Calculated properties

amorphous InGaZnO4 cooled from the melt at 3 K/ps, O atom (bonded to 1 Ga and 2 Zn; 3.08 Å from the defect) at an O vacancy with one H 2.9 Å away (charge -1; as H on metal; the missing O was bonded to 3 In; the metals nearest to the vacant site are In at 1.9 Å, In at 1.9 Å, In at 2.0 Å, Zn at 2.9 Å and Ga at 3.5 Å) by LAK on r²SCAN geometries (remark: such values missed their lab check; a learned potential made the glass; metals trap two of the electrons, and in HSE06 such forms are almost never as stable as charge +1; includes a lasting rearrangement of the glass) -> quadrupole coupling C_Q of ¹⁷O 4.66 MHz
amorphous Ga-Zn oxide (Ga:Zn = 5:1), O atom (bonded to 2 Ga and 1 Zn; 2.85 Å from the defect) at an O vacancy (charge 0; the missing O was bonded to 3 Ga; nearest metals Ga at 1.5 Å, Ga at 1.5 Å, Ga at 2.0 Å, Ga at 3.2 Å and Zn at 3.3 Å) by r²SCAN (remark: such values missed their lab check; a learned potential made the glass) -> quadrupole coupling C_Q of ¹⁷O 5.49 MHz, field-gradient asymmetry η 0.82
amorphous In-Zn mixed oxide with a molar In-to-Zn ratio of 1:3, O atom (bonded to 3 In and 1 Zn at 2.00 to 2.36 Å), sample 7, generated by quenching, no defect introduced by HSE06 on r²SCAN geometries (remark: such values missed their lab check; a learned potential made the glass) -> quadrupole coupling C_Q of ¹⁷O -2.27 MHz
amorphous Ga-Zn mixed oxide with a molar Ga-to-Zn ratio of 1:1, O atom (bonded to 2 Ga and 1 Zn; 3.53 Å from the defect) at interstitial H (charge +1; as a hydroxyl; nearest metals Ga at 2.4 Å, Zn at 2.6 Å, Ga at 3.2 Å, Zn at 3.4 Å and Zn at 3.6 Å) by HSE06 on r²SCAN geometries (remark: such values missed their lab check; a learned potential made the glass; includes a lasting rearrangement of the glass) -> quadrupole coupling C_Q of ¹⁷O 4.30 MHz
amorphous In-Ga oxide (In:Ga = 2:1), O atom (bonded to 3 In and 1 Ga; 2.57 Å from the defect) at an O vacancy holding one H (charge -1; as H on metal; the missing O was bonded to 2 In and 1 Ga; nearest metals In at 1.6 Å, Ga at 1.8 Å, In at 2.2 Å, In at 3.5 Å and In at 3.5 Å) by LAK on r²SCAN geometries (remark: such values missed their lab check; a learned potential made the glass; it may ionize in a larger cell; metals trap two of the electrons, and in HSE06 such forms are almost never as stable as charge +1) -> quadrupole coupling C_Q of ¹⁷O -2.65 MHz
a-In–Ga–Zn–O with cation ratio In:Ga:Zn = 1:1:2, O atom (bonded to 2 In and 2 Zn; 3.96 Å from the defect) at an O vacancy with one H 2.1 Å away (charge -1; as H on metal; the missing O was bonded to 2 Ga and 1 Zn; the metals nearest to the vacant site are Ga at 1.4 Å, Ga at 1.4 Å, Zn at 2.1 Å, In at 3.1 Å and Zn at 3.1 Å) by r²SCAN (remark: such values missed their lab check; a learned potential made the glass; metals trap two of the electrons, and in HSE06 such forms are almost never as stable as charge +1) -> quadrupole coupling C_Q of ¹⁷O -2.02 MHz, field-gradient asymmetry η 0.74
amorphous In-Zn mixed oxide with a molar In-to-Zn ratio of 1:1, O atom (bonded to 2 In and 2 Zn at 2.00 to 2.16 Å), sample 5, generated by quenching, no defect introduced by r²SCAN (remark: such values missed their lab check; a learned potential made the glass) -> quadrupole coupling C_Q of ¹⁷O 2.95 MHz, field-gradient asymmetry η 0.32
amorphous Ga2O3, O atom (bonded to 3 Ga; 2.59 Å from the defect) at interstitial H (charge -1; as a hydroxyl; nearest metals Ga at 2.4 Å, Ga at 2.6 Å, Ga at 2.8 Å, Ga at 2.8 Å and Ga at 2.9 Å) by r²SCAN (remark: such values missed their lab check; a learned potential made the glass; metals trap two of the electrons) -> quadrupole coupling C_Q of ¹⁷O 5.62 MHz, field-gradient asymmetry η 0.14